1. rhombohedral MgS [R3m, no. 160]: HSE06 computed electronic band gap 4.5 eV
2. tetragonal TaNa2SBr5 [I4mm, no. 107]: r²SCAN+rVV10 computed electronic band gap 1.8 eV